[PBEsol] Zn2CdHg3S3Te3 in Cm: ΔHf = -0.32 eV per atom
[revPBE+D3] ordered AlTe0.5Se0.25S0.25, two-dimensional crystal (remark: doubtful: it includes the strain energy of another functional's geometry): ΔHf = -0.48 eV per atom
[r²SCAN+rVV10] YSc2In2N5 in Imm2: ΔHf = -1.27 eV per atom
[MACE-MPA-0 (machine-learned potential)] MgCu2SiSe4 in Pmn21: ΔHf = -0.54 eV per atom